Simulation summary

r²SCAN+rVV10 run on gaseous triethylarsine (AsEt3), As atom (bonded to 3 C), one molecule in free space finished: As-C bond length (min) = 1.98 Å, length of the longest arsenic–carbon bond = 1.99 Å